r2SCAN ΔSCF on r2SCAN+rVV10 geometries gives a surface O atom (bonded to 2 Hf, and to Cl of the adsorbate; 0.1 Å above the adsorbate-free surface's top heavy atom) beside reacted Cl2 (split into Cl (on Hf) and Cl (on O)) on clean m-HfO2(001) (surface coverage 0.95 nm⁻²) (remark: its lab check passed, but had no case like this; the surface is metastable, as it has a lower form; other products may be lower; less sure, as electrons probably drifted into a level that the hole pulls down) an O 1s core-level binding energy (CLBE, from the surface's pre-adsorption vacuum level, aligned to one measured peak) of 538.07 eV, an O 1s BE shift from the substrate signal of 2.02 eV and a final-state contribution to the O 1s core-level shift relative to the substrate peak of 0.23 eV.
HSE06 ΔSCF on r2SCAN+rVV10 geometries gives an O atom (in C9H17N2O3Zr; bonded to 2 O) of the adsorbed product of the step O-Zr(C5H5)(NMe2)2* + O3 → O-Zr(C5H5)(NMe2)(NMeCH2-OOOH)* (earlier: ZrCp(NMe2)3 binds at O-H and loses NMe2 as HNMe2) on hydroxylated m-ZrO2(-111) at a bridging OH coverage of 4.5 nm⁻² (surface coverage 0.75 nm⁻²) (remark: its lab check passed, but had no case like this; the product may have lower forms; less sure, as electrons probably drifted into a level that the hole pulls down) an O 1s core-level binding energy (CLBE, from the surface's pre-adsorption vacuum level, aligned to one measured peak) of 539.63 eV and an O 1s BE shift from the substrate signal of 5.00 eV.
r2SCAN ΔSCF on r2SCAN+rVV10 geometries gives a surface O atom (bonded to H and Ti, and to C of the adsorbate; donating an H bond to O; 0.3 Å above the adsorbate-free surface's top heavy atom) beside intact adsorbed butanal on hydroxylated anatase TiO2(001) slab with 4.7 terminally bound OH per nm² of surface (surface coverage 0.78 nm⁻²) (remark: the real surface's full reconstruction is left out; at best metastable, as a reacted form is lower; a bond of the surface opens) an O 1s core-level binding energy (CLBE, from the surface's pre-adsorption vacuum level, aligned to one measured peak) of 539.00 eV, an O 1s BE shift from the substrate signal of 3.35 eV, an initial-state O 1s chemical shift referenced to the substrate signal of 1.63 eV and a final-state contribution to the O 1s core-level shift relative to the substrate peak of 1.72 eV.
PBEsol ΔSCF on r2SCAN+rVV10 geometries predicts that an O atom (bonded to H, and to Si of the surface) of intact adsorbed OH on amorphous SiO2 with a surface Si-CH3 density of 4.1 nm⁻² (surface coverage 0.69 nm⁻²) (remark: its lab check passed, but had no case like this; one small patch, and a learned potential made the glass; at best metastable, as a reacted form is lower; a bond of the surface opens) has an O 1s core-level binding energy (CLBE, from the surface's pre-adsorption vacuum level, aligned to one measured peak) of 537.36 eV and an O 1s BE shift from the substrate signal of 0.05 eV.
PBEsol ΔSCF on r2SCAN+rVV10 geometries gives a surface O atom (bonded to Zn, and to C of the adsorbate; accepting an H bond from O; 0.6 Å above the adsorbate-free surface's top heavy atom) beside intact adsorbed CO2 on hydroxylated (0001) slab of wurtzite ZnO (bridging OH: 5.6 nm⁻²) (surface coverage 0.92 nm⁻²) (remark: the slab has an unscreened polarization field; the slab's own field lowers the top's lines by roughly 0.2 eV against the substrate's; a bond of the surface opens) an O 1s core-level binding energy (CLBE, from the surface's pre-adsorption vacuum level, aligned to one measured peak) of 534.69 eV and an O 1s BE shift from the substrate signal of 1.17 eV.
HSE06 ΔSCF on r2SCAN+rVV10 geometries predicts that a surface O atom (bonded to H and 3 La; 0.4 Å above the adsorbate-free surface's top heavy atom) beside reacted acetylacetone (enol) (split into C5H7O2 (on La) and H (on O)) on clean hexagonal La2O3(0001) (surface coverage 0.83 nm⁻²) (remark: its lab check passed, but had no case like this; other products may be lower; a little less sure, as it converged slowly) has an O 1s core-level binding energy (CLBE, from the surface's pre-adsorption vacuum level, aligned to one measured peak) of 535.84 eV.
PBEsol ΔSCF on r2SCAN+rVV10 geometries gives a surface O atom (bonded to 2 Ga, and to Ti of the adsorbate; 0.1 Å above the adsorbate-free surface's top heavy atom) beside the adsorbed product of the step TiCl4 → TiCl3* + Cl* on bare (010) face of beta-Ga2O3 (surface coverage 0.73 nm⁻²) (remark: its lab check passed, but had no case like this; the surface is metastable, as it has a lower form; the product may have lower forms) an O 1s core-level binding energy (CLBE, from the surface's pre-adsorption vacuum level, aligned to one measured peak) of 537.24 eV and an O 1s BE shift from the substrate signal of 0.81 eV.
r2SCAN ΔSCF on r2SCAN+rVV10 geometries gives a surface O atom (bonded to H and Al, and to Hf of the adsorbate; donating an H bond to N; 0.5 Å below the adsorbate-free surface's top heavy atom) beside intact adsorbed Hf(NEt2)4 on a-Al2O3 (7.2 OH/nm²) (surface coverage 0.45 nm⁻²) (remark: its lab check passed, but had no case like this; one small patch, and a learned potential made the glass; the surface is metastable, as it has a lower form; at best metastable, as a reacted form is lower) an O 1s core-level binding energy (CLBE, from the surface's pre-adsorption vacuum level, aligned to one measured peak) of 535.87 eV, an O 1s BE shift from the substrate signal of -0.16 eV, an initial-state O 1s chemical shift referenced to the substrate signal of -0.21 eV and a final-state contribution to the O 1s core-level shift relative to the substrate peak of 0.05 eV.